DFT results

orthorhombic ScAsO3 (Pnma, #62); HSE; magnetic moment per atom: 0.00 μB per atom
HfZn (Pm-3m); r²SCAN; magnetic moment per atom: 0.00 μB per atom